Simulation summary

Within r2SCAN+D4, Cd3Te3O8Cl2 in P21212 is found to have a ΔH_f of -1.25 eV per atom.